Simulation summary

Q: What does r2SCAN+rVV10 give for O-deficient, Al-doped monoclinic Hf₀.₅Zr₀.₅O₂ (P21/c), 12.5% of cation sites holding Al and 3.12% of O sites empty for charge neutrality (cell and ions relaxed to zero stress, single Hf₁₄Zr₁₄Al₄O₆₂ SQS cell)?
A: The effective coordination number of O is 3.3 and the mean bond length of O is 2.090 Å.

Q: What does r2SCAN + transition-state theory with r2SCAN vibrations give for Si2 V1 in P6₂22, #180 (0.2 atomic percent excess silicon) (remark: this method missed its lab check on diffusion in compounds; leaves out a mechanism that could be faster; a lower path may exist; uses lower magnetic states in which it wasn't relaxed)?
A: The Arrhenius activation energy at 300 °C of the net-transport (not tracer) diffusivity of V (in the basal plane) is 4.74 eV, the log10 of the net-transport (not tracer) diffusivity of V in cm²/s at 100 °C (in the basal plane) is -66.4, the log10 of the net-transport (not tracer) diffusivity of V in cm²/s at 300 °C (in the basal plane) is -44.1, the log10 of the net-transport (not tracer) diffusivity of V in cm²/s at 400 °C (in the basal plane) is -38.0, the prefactor of the net-transport (not tracer) diffusivity of V (in the basal plane) is 0.004 cm²/s and the activation volume of the net-transport (not tracer) diffusivity of V (in the basal plane) is 0.64 atomic volumes.

Q: What does HSE06-D3(BJ)//r2SCAN+rVV10 give for the etch reaction NiCl2(s) + Hdmae(g) → NiCl(dmae)(g) + HCl(g) (dmae = 2-dimethylaminoethoxide) of crystalline NiCl₂ in R-3m (remark: only r2SCAN+rVV10 has a lab check's verdict)?
A: The overall reaction energy per atom removed is 2.32 eV.

Task: estimate the HSE06 result for Rh on Zn's site in wurtzite ZnO in P63mc (net spin 2 μB at charge +1 and 3 μB at charge 0) (remark: a lower electronic state was found; such energies were too low in their lab check).
Answer: vertical photoionization energy (electron release from charge 0) 2.36 eV and vertical emission energy if radiative (hole capture at charge 0) 0.18 eV